## cubic PbCa₃Se (space group Pm3̄m), at 1 GPa
PW91 results
remark: doubtful: differences from other cells or methods may come from unequal k-meshes, smearings or other settings
polycrystalline shear modulus in the Voigt-Reuss-Hill approximation: 23.81 GPa
E_VRH: 59.15 GPa
elastic tensor component C11: 96.53 GPa
elastic tensor component C12: 9.03 GPa
elastic tensor component C44: 15.46 GPa
polycrystalline Poisson's ratio ν (Hill average): 0.242

## Cu2InGaO4 (space group P-3m1)
r2SCAN results
polycrystalline shear modulus in the Voigt-Reuss-Hill approximation: 46.06 GPa
E_VRH: 125.6 GPa
elastic tensor component C11: 203.9 GPa
elastic tensor component C12: 92.42 GPa
elastic tensor component C13: 110.7 GPa

## monoclinic GeTi₃O₈ (space group C2)
PET-OMat-S (machine-learned potential) results
polycrystalline shear modulus in the Voigt-Reuss-Hill approximation: 19.35 GPa
E_VRH: 54.25 GPa
polycrystalline Poisson's ratio ν (Hill average): 0.402
longitudinal sound velocity v_l (polycrystalline): 7.703 km s⁻¹
shear sound speed (polycrystalline): 3.119 km s⁻¹
Debye temperature derived from elastic moduli: 364.8 K

## trigonal Sc₂YN₃ (space group P3̄m1)
PET-MAD-S 1.6 (machine-learned potential) results
polycrystalline shear modulus in the Voigt-Reuss-Hill approximation: 144.1 GPa
E_VRH: 337.7 GPa
elastic tensor component C11: 355.8 GPa
elastic tensor component C12: 79.00 GPa
elastic tensor component C13: 73.18 GPa
elastic tensor component C33: 381.0 GPa

## InCu3O2 (space group R-3m)
SevenNet-0 (machine-learned potential) results
remark: doubtful: it relaxed to a cell whose proportions differ from the given one's by over 8%
polycrystalline shear modulus in the Voigt-Reuss-Hill approximation: 14.80 GPa
E_VRH: 41.70 GPa
elastic tensor component C11: 100.7 GPa
elastic tensor component C12: 57.68 GPa
elastic tensor component C13: 61.29 GPa
elastic tensor component C33: 132.1 GPa

## trigonal ordered Cd₀.₂₅Mg₀.₇₅S₀.₆₂₅Se₀.₃₇₅ (space group P3m1)
PET-OMat-S (machine-learned potential) results
polycrystalline shear modulus in the Voigt-Reuss-Hill approximation: 17.43 GPa
E_VRH: 46.84 GPa
elastic tensor component C11: 74.64 GPa
elastic tensor component C12: 41.23 GPa
elastic tensor component C13: 34.16 GPa
elastic tensor component C33: 81.02 GPa

## L12 Ni₃Cu
EAM (force field) results
polycrystalline shear modulus in the Voigt-Reuss-Hill approximation: 81.95 GPa
E_VRH: 211.5 GPa
elastic tensor component C11: 231.4 GPa
elastic tensor component C12: 136.6 GPa
elastic tensor component C44: 118.3 GPa
polycrystalline Poisson's ratio ν (Hill average): 0.290

## orthorhombic NbMo₂Ge₆ (space group C222)
PET-OMat-S (machine-learned potential) results
polycrystalline shear modulus in the Voigt-Reuss-Hill approximation: 94.31 GPa
E_VRH: 233.6 GPa
polycrystalline Poisson's ratio ν (Hill average): 0.238
longitudinal sound velocity v_l (polycrystalline): 5.712 km s⁻¹
shear sound speed (polycrystalline): 3.348 km s⁻¹
Debye temperature derived from elastic moduli: 440.4 K

## KZn4SbO3 (space group P-6m2)
MACE-MPA-0 (machine-learned potential) results
polycrystalline shear modulus in the Voigt-Reuss-Hill approximation: 25.36 GPa
E_VRH: 65.37 GPa
elastic tensor component C11: 113.5 GPa
elastic tensor component C12: 58.37 GPa
elastic tensor component C13: 23.57 GPa
elastic tensor component C33: 62.63 GPa

## rhombohedral ordered In₀.₂₅Ga₀.₇₅Sb (space group R3m)
PET-OMAD-S (machine-learned potential) results
polycrystalline shear modulus in the Voigt-Reuss-Hill approximation: 23.50 GPa
E_VRH: 60.19 GPa
elastic tensor component C11: 81.74 GPa
elastic tensor component C12: 29.97 GPa
elastic tensor component C13: 24.44 GPa
elastic tensor component C33: 90.12 GPa

## cubic calcium disilicide (space group P4₃32), on the lattice of SrSi2
PBE results
polycrystalline shear modulus in the Voigt-Reuss-Hill approximation: 16.12 GPa
E_VRH: 43.04 GPa
elastic tensor component C11: 52.91 GPa
elastic tensor component C12: 38.68 GPa
elastic tensor component C44: 27.61 GPa
polycrystalline Poisson's ratio ν (Hill average): 0.335

## tetragonal Ni₆SbSe₂ (space group I4mm)
PET-OMat-S (machine-learned potential) results
polycrystalline shear modulus in the Voigt-Reuss-Hill approximation: 39.35 GPa
E_VRH: 106.2 GPa
elastic tensor component C11: 161.8 GPa
elastic tensor component C12: 89.44 GPa
elastic tensor component C13: 95.85 GPa
elastic tensor component C33: 174.6 GPa